Simulation summary

According to r²SCAN+rVV10, a near-interface Ga dangling bond with three N back-bonds at SiO2/GaN(1-100) (0.7 Å into the GaN from interface 2, total charge 0, reaction: Ga• + H2 → Ga-H + H) (remark: one path at one site in one model; the end was held apart, and is no minimum; not checked against measurements) has an energy of the final state relative to the neutral dangling bond alone and H2 in the gas of 1.18 eV.
At the r2SCAN meta-GGA level, Fe_Ga in Ga1 In1 O4 Zn1 in No. 160 (ordered structure, charge state +1, 4 unpaired electrons) shows a distance from Fe to O (the nearest O) of 1.85 Å, a stretching force constant between Fe and O (the nearest O) of 8.6 eV/Å², a distance from Fe to O (the 2nd to 4th nearest O) of 1.89 Å, a stretching force constant between Fe and O (the 2nd to 4th nearest O) of 7.3 eV/Å², a distance from Fe to O (the 5th nearest O) of 1.89 Å and a stretching force constant between Fe and O (the 5th nearest O) of 6.5 eV/Å².
At the HSE06 hybrid DFT level, Cu on C's site in 3C-SiC in F-43m (remark: a further charge may be stable; this method missed its lab check) shows a highest stable charge of 3 e.
At the r²SCAN+rVV10 level, a single Zr atom on free-standing graphene with a 3-atom vacancy cluster (trivacancy) (remark: not checked against measurements; leaving the opening costs more) shows a barrier to pass through the sheet from where it lands of 0.03 eV.
According to HSE06 hybrid DFT, F_i in bixbyite In2O3 in No. 206 (charge 0, spin 1/2, about C1 symmetry, nucleus: F with 2 In at 2.12 to 2.17 Å and 1 O at 2.26 Å, part of the defect, 2.26 Å from the atom with the most spin) (remark: in a test radical the isotropic part was over 25% off the all-electron value) has an isotropic ¹⁹F hyperfine coupling a of 153 MHz and an axial ¹⁹F hyperfine coupling b (A∥ = a + 2b) of 152 MHz.
According to HSE06-D3(BJ)//r²SCAN+rVV10, the etch step (*O)2SiF2 + Cl(g) → (*O)SiClF2 + *O• (Cl• breaking the Si-O back bond, from the Si side; once the site has reacted with 1 HF) on amorphous SiO2 with 4.1 F/nm² (site with one Si atom initially bonded to two F (1.56, 1.57 Å) and two O (1.60, 1.60 Å), 1.45 nm² surface cell) (remark: this method missed its lab check on barriers; one patch of a glass that a learned potential made; one site of one small amorphous model; semilocal DFT tends to lower or remove radicals' barriers; the surface is metastable, as it has a lower form) has an activation barrier (from the adsorbed state) of 1.28 eV, a reverse barrier of 0.06 eV and an overall barrier (largest rise from any state to a later one) of 1.28 eV.
According to RPBE, the exchange of a host Zr atom with a neighboring Zr vacancy in Si2 Zr1 in No. 63 (jump distance 3.69 Å, fractional displacement (-1, 0, 0)) (remark: not checked against measurements) has an energy barrier of 4.92 eV.
At the GGA-PBEsol level, the band of the Si-Cl stretch of Cl bonded to Si (mixed with the motion of the slab's own bonds; 2 modes per cell) at the reacting site after the step SiH2Cl2(g) → SiH2Cl* + Cl* (at the two atoms of one dimer (bare Si and bare Si)) on Si(001)-2×1 with adsorbed H on all spectator sites (lateral cell size 2.4 nm²) (remark: not checked against measurements; the product may have lower forms) shows an infrared intensity (per cell, field normal to the surface) of 33 km/mol.
According to rev-vdW-DF2//r²SCAN+rVV10, the reaction O(surface) + F2(g) → 2 F(surface) + 1/2 O2(g) on fluorinated ZrO2(-111) (monoclinic, rearranged, with F) following O → 2 F substitution at 1.5 sites/nm² (lateral cell area of 1.33 nm²) (remark: not checked against measurements; a rebuilt layer, which a real surface needn't reach) has a mean reaction energy (from zero up to this coverage) of -4.17 eV.
At the r²SCAN ΔSCF level, a Ti atom (bonded to 1 O at 1.78 Å and 5 N at 2.08 to 2.38 Å; bonded to the added O; 0.3 Å outside the electrode's outer plane) at interstitial O (2.0 Å into the amorphous SiO2 from the electrode's outer plane) in a stack of TiN(001)/a-SiO2/TiN(001) (+1.7 O/nm²) (remark: atoms' shifts narrowly missed their lab check; one small model of the interface) shows a core-level Ti 2p3/2 binding energy (from the Fermi level, calibrated to one measured line) of 456.04 eV and a core-level Ti 2p binding-energy shift (relative to the mean line inside the electrode without the defect) of 0.95 eV.
At the HSE06 on r²SCAN+rVV10 geometries level, a freestanding Hf0.5Zr0.5O2 membrane with (001) faces and 6 cation layers, derived from the polar oIII polymorph (Pca2_1) (polar axis: c, cation order: alternating Hf/Zr planes, HF uptake per face: 1 per 26 Å² cell, face labels: by as-cut polarization) (remark: not checked against measurements; the film left that phase as it relaxed, and what it became depends on the search; rough, as the bare film leaves this phase) shows an energy change from the bare film (per HF taken up, negative if favorable) of -1.764 eV.
At the r²SCAN+rVV10 level, the reaction N-H* + MoCl5 → N-MoCl4* + HCl on TiN(111) fully covered by NH groups sitting where the next N atoms would be (lateral cell area: 0.93 nm²) shows a H-Cl distance at the transition state (a bond that the reaction forms) of 1.31 Å, a Mo-N distance at the transition state (a bond that the reaction forms) of 2.98 Å, a N-H distance at the transition state (a bond that the reaction breaks) of 2.76 Å, a Mo-Cl distance at the transition state (a bond that the reaction breaks) of 2.63 Å, a lower bound on the transition state's imaginary frequency of 18 cm-1 and a zero-point correction to the transition-state energy (relative to the separated reactants) of -0.09 eV.
According to HSE06 hybrid DFT, Ni_Ta in orthorhombic Ta3N5 (8f Wyckoff site, 6 N neighbours, mean distance 2.09 Å) (remark: a further charge may be stable; this method missed its lab check) has a highest stable charge of 0.00 e and a lowest stable charge of -3 e.
According to ωB97M-V//ωB97X-D3(BJ), the gas-phase dissociation InMe2(iBu)⁺ → InMe2 + iBu⁺ (rearranged) (remark: not checked against measurements) has a dissociation energy at 0 K of 1.39 eV.
At the GGA-PBEsol level, TiO2 in the rutile structure with Y on 2 of the Ti sites and 1 O site left vacant in 8 formula units (most energetically favorable configuration examined, (101) film epitaxially constrained to the IrO2 lattice, symmetry P1) (remark: not checked against measurements; the rutile cell is partly reconstructed) shows a calculated band gap of 2.64 eV.
According to r2SCAN meta-GGA, S_i diffusion in w-AlN (path: the lowest for long-range travel within one plane, charge -2) (remark: depends on the cell's size; not checked against measurements) has a migration barrier of 1.19 eV.